Simulation summary

Formula; System; Theory; Remark; Result
gaseous GeCl2(NH2)2; name: diaminodichlorogermane; binary-encounter-Bethe (BEB) theory on G0W0 levels//ωB97X-D3(BJ); this method missed its lab check; σ_max (total electron-impact ionization) 15.3 Å²
gaseous SeHEt; name: ethylhydridoselenium; binary-encounter-Bethe (BEB) theory on G0W0 levels//ωB97X-D3(BJ); this method missed its lab check; σ_max (total electron-impact ionization) 11.0 Å²
gaseous SrO; name: strontium monoxide; binary-encounter-Bethe (BEB) theory on Hartree-Fock orbitals with an ωB97M-V threshold; this method missed its lab check; σ_max (total electron-impact ionization) 8.92 Å²
gaseous InH3(PH3); name: trihydrido(phosphine)indium; binary-encounter-Bethe (BEB) theory on Hartree-Fock orbitals with an ωB97M-V threshold; this method missed its lab check; σ_max (total electron-impact ionization) 10.2 Å²
gaseous TaHCl4; name: tetrachlorohydridotantalum; binary-encounter-Bethe (BEB) theory on G0W0 levels//ωB97X-D3(BJ); not checked against measurements; "σ_max (total electron-impact ionization) 18.2 Å²; incident electron energy at maximum ionization cross section 69 eV"
gaseous ZrHF3; name: trifluorohydridozirconium; binary-encounter-Bethe (BEB) theory on G0W0 levels//ωB97X-D3(BJ); not checked against measurements; "σ_max (total electron-impact ionization) 7.85 Å²; incident electron energy at maximum ionization cross section 103 eV"
gaseous GeH3(SiMe3); name: (trimethylsilyl)germane; binary-encounter-Bethe (BEB) theory on G0W0 levels//ωB97X-D3(BJ); this method missed its lab check; σ_max (total electron-impact ionization) 18.2 Å²
gaseous Rh(SiH3)(CO); name: carbonyl(silyl)rhodium; binary-encounter-Bethe (BEB) theory on G0W0 levels//ωB97X-D3(BJ); not checked against measurements; "σ_max (total electron-impact ionization) 14.9 Å²; incident electron energy at maximum ionization cross section 72 eV"
gaseous MgI2; name: magnesium diiodide; binary-encounter-Bethe (BEB) theory on Hartree-Fock orbitals with an ωB97M-V threshold; this method missed its lab check; σ_max (total electron-impact ionization) 13.7 Å²
gaseous i-C3F7I; name: heptafluoro-2-iodopropane; binary-encounter-Bethe (BEB) theory on Hartree-Fock orbitals with an ωB97M-V threshold; this method missed its lab check; σ_max (total electron-impact ionization) 14.4 Å²
gaseous ZrCl(OEt); name: chloro(ethoxo)zirconium; binary-encounter-Bethe (BEB) theory on G0W0 levels//ωB97X-D3(BJ); "not checked against measurements; a ground state's spin is unsure"; "σ_max (total electron-impact ionization) 16.9 Å²; incident electron energy at maximum ionization cross section 70 eV"
gaseous AuMe(CNMe); name: methyl(methyl isocyanide)gold; binary-encounter-Bethe (BEB) theory on G0W0 levels//ωB97X-D3(BJ); not checked against measurements; "σ_max (total electron-impact ionization) 17.6 Å²; incident electron energy at maximum ionization cross section 74 eV"
gaseous VO2F; name: fluorodioxovanadium; binary-encounter-Bethe (BEB) theory on G0W0 levels//ωB97X-D3(BJ); not checked against measurements; "σ_max (total electron-impact ionization) 7.54 Å²; incident electron energy at maximum ionization cross section 104 eV"
gaseous InEt3; name: triethylindium; binary-encounter-Bethe (BEB) theory on Hartree-Fock orbitals with an ωB97M-V threshold; this method missed its lab check; σ_max (total electron-impact ionization) 21.6 Å²
gaseous NbH3; name: niobium trihydride; binary-encounter-Bethe (BEB) theory on G0W0 levels//ωB97X-D3(BJ); "not checked against measurements; a structure keeps a stray imaginary mode"; "σ_max (total electron-impact ionization) 7.84 Å²; incident electron energy at maximum ionization cross section 58 eV"
gaseous RuCl3(OH); name: trichloro(hydroxo)ruthenium; binary-encounter-Bethe (BEB) theory on G0W0 levels//ωB97X-D3(BJ); not checked against measurements; "σ_max (total electron-impact ionization) 17.4 Å²; incident electron energy at maximum ionization cross section 74 eV"
gaseous SnH3Br; name: bromotrihydridotin; binary-encounter-Bethe (BEB) theory on Hartree-Fock orbitals with an ωB97M-V threshold; this method missed its lab check; σ_max (total electron-impact ionization) 9.46 Å²
gaseous PbH4; name: lead tetrahydride; binary-encounter-Bethe (BEB) theory on G0W0 levels//ωB97X-D3(BJ); "this method missed its lab check; too low, as an outer core shell is left out"; σ_max (total electron-impact ionization) 6.15 Å²
gaseous ScCl2(NHtBu); name: (tert-butylamido)dichloroscandium; binary-encounter-Bethe (BEB) theory on Hartree-Fock orbitals with an ωB97M-V threshold; not checked against measurements; "σ_max (total electron-impact ionization) 21.8 Å²; incident electron energy at maximum ionization cross section 74 eV"
gaseous InMe(dmae); name: (2-dimethylaminoethoxo)(methyl)indium; binary-encounter-Bethe (BEB) theory on G0W0 levels//ωB97X-D3(BJ); this method missed its lab check; σ_max (total electron-impact ionization) 23.8 Å²
gaseous SiMe2(OEt)2; name: diethoxydimethylsilane; binary-encounter-Bethe (BEB) theory on Hartree-Fock orbitals with an ωB97M-V threshold; this method missed its lab check; σ_max (total electron-impact ionization) 21.8 Å²
gaseous InEt; name: ethylindium; binary-encounter-Bethe (BEB) theory on Hartree-Fock orbitals with an ωB97M-V threshold; this method missed its lab check; σ_max (total electron-impact ionization) 10.6 Å²
gaseous Ir(Me-amd)(C2H4)2; name: (N,N'-dimethylacetamidinato)bis(ethylene)iridium; binary-encounter-Bethe (BEB) theory on G0W0 levels//ωB97X-D3(BJ); not checked against measurements; "σ_max (total electron-impact ionization) 37.1 Å²; incident electron energy at maximum ionization cross section 70 eV"
gaseous CrMe; name: methylchromium; binary-encounter-Bethe (BEB) theory on G0W0 levels//ωB97X-D3(BJ); not checked against measurements; "σ_max (total electron-impact ionization) 8.82 Å²; incident electron energy at maximum ionization cross section 72 eV"